Calculated properties

tetragonal ordered MgS0.8Te0.2 (I-4m2)
functional: HISS
theoretical band-gap energy: 2.9 eV

Sc3HfGa2C2 (P3m1)
functional: GGA-PBEsol
minimum optical phonon frequency ω_min at the Γ point (imaginary modes negative): 58.01 1/cm

monoclinic AgHg2GaSeS3 (Cm)
functional: r²SCAN
theoretical density: 6.381 g/cm3
average distance from each atom to its closest neighbor: 2.403 Å
unit-cell parameter a: 8.367 Å
unit cell dimension b: 8.326 Å
unit-cell parameter c: 6.982 Å
lattice angle β of the conventional cell: 126.2 °

Ti6CN5 (P-6m2)
functional: GGA-PBEsol
remark: without LO-TO splitting
highest phonon wavenumber at q = 0 (without LO–TO splitting): 647 1/cm

TlCdRhCl6 (P312), +1% biaxial strain in the (10-10) plane
functional: optB88-vdW
volume per atom: 29 Å³ per atom

L10 VRh
functional: RPA@PBEsol
remark: doubtful: it includes the strain energy of another functional's geometry
formation energy per atom: -0.4 eV per atom

monoclinic AlB3N4 (Pm), uniaxially strained by -1.5% along [001], zero transverse strain
functional: DD-PBE0
theoretical band-gap energy: 4.5 eV

Pd5Pt (P4/mmm)
functional: vdW-DF-cx
near-Fermi-level density of states (DOS, window half-width ≈ 0.2 eV): 2.104 states/eV per atom

rhombohedral MgHg2Zn4O7 (R3m)
functional: MACE-MPA-0 (machine-learned potential)
minimum optical phonon frequency ω_min at the Γ point (imaginary modes negative): 15.03 1/cm

tetragonal In2Ga2AlAs5 (I-4m2)
functional: GGA-PBEsol
remark: without LO-TO splitting
highest phonon wavenumber at q = 0 (without LO–TO splitting): 358 1/cm

rocksalt CdO, -2.25% biaxial (110) strain at constant perpendicular cell length
functional: rev-vdW-DF2
theoretical band-gap energy: 0.0 eV
measured: CdO (Fm-3m): optical gap = 2.3 eV (undoped)

cubic Ti3Ag (Pm-3n), -3% biaxial (001) strain at constant perpendicular cell length
functional: r2SCAN+SOC
near-Fermi-level density of states (DOS, window half-width ≈ 0.2 eV): 1.037 states/eV per atom
E_strained − E_unstrained: 30.91 meV/atom
half-trace of the in-plane stress tensor (compression negative): -10.72 GPa

BaLaAu2Zn2 (P-3m1)
functional: optB88-vdW
theoretical band-gap energy: 0.0 eV

IrPt3Sn8 (Pm-3m)
functional: WC
remark: doubtful
near-Fermi-level density of states (DOS, window half-width ≈ 0.4 eV): 0.387 states/eV per atom

orthorhombic Hf2TiSi6 (C222)
functional: AM05
formation energy per atom: -0.6 eV per atom

orthorhombic BaSrPt2Ge6 (Amm2)
functional: OFR2
formation energy per atom: -0.7 eV per atom

orthorhombic GaAlPN (Pmm2)
functional: HSE
remark: doubtful
theoretical minimum direct band gap: 0.544 eV

hexagonal SrPd2In (P63/mmc)
functional: r²SCAN
volume per atom: 24 Å³ per atom

trigonal Li5In4 (P-3m1)
functional: r²SCAN
ρ(300 K): 14 micro-ohm cm

orthorhombic WV2Ru5 (Fmm2)
functional: HSE
near-Fermi-level density of states (DOS, window half-width ≈ 0.2 eV): 0.672 states/eV per atom

tetragonal MgMnCo2 (P4/mmm), biaxially strained by -2.25% in the (001) plane
functional: r²SCAN
total magnetic moment per atom: 1.0 μB/atom

trigonal Cu2Al7 (P-31m), in the Ag2Al7 lattice
functional: HISS
theoretical band-gap energy: 0.0 eV

IrPt (I41/amd)
functional: HSE03
theoretical band-gap energy: 0.0 eV

triclinic H2InBr5 (P1)
functional: rVV10
formation energy per atom: -0.7 eV per atom